Computed values

HSE12 run on cubic Hf2Rh6C (Fm-3m), (1 1 1) facet, 18.3 Å thick film (remark: doubtful: it includes the strain energy of another functional's geometry) finished: E_surf = 2.56 J/m^2
optB88-vdW run on ε-Au3In, (0 0 1) facet, 20.5 Å thick film (remark: doubtful: it includes the strain energy of another functional's geometry) finished: E_surf = 0.74 J/m^2